Task: estimate the transition-state theory on optB88-vdW//r2SCAN+rVV10 result for the reaction O-H* + Mo(cht)(CO)3 → O-Mo(CO)3(cht·H)* (Mo(cht)(CO)3 = tricarbonyl(cycloheptatriene)molybdenum) at a full inhibitor layer of (dimethylamino)trimethylsilane (bound by SiMe3(NMe2) + H* → SiC3H9* + C2H7N; 2.8 per nm²), less one molecule per cell, on a-SiO2 (4.1 OH/nm²) (at a gas pressure of 10 Pa, in a 1.45 nm² simulation cell) (remark: not checked against measurements; from a constrained structure, not a true saddle; one patch of a glass that a learned potential made; the slab has a lower form; with estimated vibrations).
Answer: Arrhenius Ea of the reaction from the adsorbed state at 250 °C 1.35 eV, log10 k_fwd (k_fwd in s⁻¹, adsorbed reactant) at 250 °C -0.4, log10(k_rev/s⁻¹) at 250 °C 5.3 and log10 of the forward rate per site in s⁻¹ at 250 °C, ignoring the reverse reaction -5.7